Computed values

Compound	Case	Functional	Remark	Result
Hf(OiPr)4 adsorbed on bare Cu2O(111)	associative (non-dissociative) adsorption at 0.81 nm⁻²	r²SCAN+rVV10	-	surface distortion energy 1.13 eV; adsorbate strain energy (distortion/interaction analysis) 1.97 eV; E_int between the deformed adsorbate and surface -7.00 eV; non-local van der Waals contribution to the adsorption energy -1.30 eV
NiCp2 adsorbed on hydroxylated anatase TiO2(001), with 4.7 terminal OH per nm²	associative (non-dissociative) adsorption at 0.78 nm⁻²	r²SCAN+rVV10	the gap nearly closes, so it's sensitive to the cell and method; the real surface's reconstruction is left out	surface distortion energy 0.04 eV; adsorbate strain energy (distortion/interaction analysis) 0.01 eV; E_int between the deformed adsorbate and surface -0.77 eV; non-local van der Waals contribution to the adsorption energy -0.41 eV
pyridine adsorbed on hydroxylated hexagonal La2O3(0001), with 10.0 OH per nm²	associative (non-dissociative) adsorption at 0.83 nm⁻²	r²SCAN+rVV10	one of several forms of this termination; the surface is metastable, as it has a lower form	surface distortion energy 0.18 eV; adsorbate strain energy (distortion/interaction analysis) 0.01 eV; E_int between the deformed adsorbate and surface -0.93 eV; non-local van der Waals contribution to the adsorption energy -0.34 eV
atomic Cl adsorbed on bare Si(111), with adatoms and rest atoms (2×2)	areal density of adsorbates: 0.65 nm⁻²	r²SCAN+rVV10	the gap nearly closes, so it's sensitive to the cell and method	surface distortion energy 0.43 eV; E_int between the deformed adsorbate and surface -4.46 eV; non-local van der Waals contribution to the adsorption energy -0.10 eV; adsorption ΔZPE 0.03 eV; highest normal-mode wavenumber of the adsorbate in the harmonic approximation 509 cm-1
AlMe2Cl adsorbed on β-Si3N4(0001) with 6.0 NH2 and 6.0 NH per nm²	associative (non-dissociative) adsorption at 0.67 nm⁻²	r²SCAN+rVV10	-	surface distortion energy 0.45 eV; adsorbate strain energy (distortion/interaction analysis) 0.51 eV; E_int between the deformed adsorbate and surface -2.74 eV; non-local van der Waals contribution to the adsorption energy -0.31 eV
GeH4 on NH-covered TiN(111) (θ = 1 ML NH, next-layer N sites)	associative (non-dissociative) adsorption at 1.08 nm⁻²	r²SCAN+rVV10	an idealized termination	surface distortion energy 0.00 eV; adsorbate strain energy (distortion/interaction analysis) 0.00 eV; E_int between the deformed adsorbate and surface -0.22 eV; non-local van der Waals contribution to the adsorption energy -0.16 eV; adsorption ΔZPE 0.02 eV; highest normal-mode wavenumber of the adsorbate in the harmonic approximation 2163 cm-1
N2 adsorbed on Si0.5Ge0.5(100)-(2×1), with one Cl on each dimer atom	coverage 0.82 per nm², intact	r²SCAN+rVV10	one random arrangement of the alloy	surface distortion energy 0.00 eV; adsorbate strain energy (distortion/interaction analysis) 0.00 eV; E_int between the deformed adsorbate and surface -0.09 eV; non-local van der Waals contribution to the adsorption energy -0.06 eV; adsorption ΔZPE 0.01 eV; highest normal-mode wavenumber of the adsorbate in the harmonic approximation 2426 cm-1
EtCOOH adsorbed on bare C54-TiSi2(001)	associative (non-dissociative) adsorption at 0.64 nm⁻²	r²SCAN+rVV10	the thin slab distorts; the surface is metastable, as it has a lower form; a bond of the surface opens	surface distortion energy 0.21 eV; adsorbate strain energy (distortion/interaction analysis) 3.78 eV; E_int between the deformed adsorbate and surface -6.20 eV; non-local van der Waals contribution to the adsorption energy -0.40 eV